Calculated properties

r2SCAN+D3(BJ)-ATM+SOC gives Ti2VGe2 (titanium vanadium germanide) [P4/mbm] a density of states within about 0.4 eV of the Fermi level of 0.588 states/eV per atom.
r2SCAN gives a neutral In vacancy (site 3 of 4) in In4GaAl3N8 [Pm] (32-atom cell) a mean outward shift of the defect site's first shell of neighbours of 0.106 Å and a largest shift of a host atom of 0.197 Å.
PBEsol predicts that the (100) facet of Sc-Ni-Cu compound ScNiCu [Cmcm] (5.9 Å thin film) has a work function of 4.06 eV.
SevenNet-l3i5 (machine-learned potential) gives a neutral P-site vacancy (site 4 of 6) in In6AlP6Sb [R3m] (relative to the pure elements, supercell of 42 atoms) a formation energy of 2.49 eV.
r2SCAN predicts that a Sr dopant on a Ba site in rhombohedral barium bismuth oxide [R-3] (1/6 substitution) has a substitution energy of 0.20 eV.
r2SCAN predicts that a Ga dopant on a Zn site in Cu2ZnO4 (copper zinc oxide) [I41/amd] (1/4 substitution) (remark: not the ground state) has a substitution energy of -1.58 eV.
MACE-MPA-0 (machine-learned potential) predicts that Zr6N2O [Pnnm] (remark: without LO-TO splitting) has a highest zone-center phonon frequency of 468 cm⁻¹.
HSE06+D3(BJ) predicts that S substituting for Te (next to 1 Ti and 2 Zr) in ZrTiTe4 [P2/m] (1 in 16) (remark: doubtful: it includes the strain energy of another functional's geometry) has a substitution energy of -1.05 eV.
SevenNet-0 (machine-learned potential) gives Cl substituting for Se in Cu2PdGeSe4 [I-42m] (1 in 16) a substitution energy of -0.26 eV.
rev-vdW-DF2 gives the (110) facet of Ti-Ta-Ru-Al compound TiTa2Ru5Al2 [P4/mmm] (8.7 Å thin film) a density of states within about 0.2 eV of the Fermi level of 0.695 states/eV per atom.
PBEsol predicts that Y2IrCoZn [Imm2] has a volume of 18.6 Å³ per atom.
HSE06 predicts that a two-dimensional (2D) nanosheet of GaBNP has an ionization potential of 5.93 eV.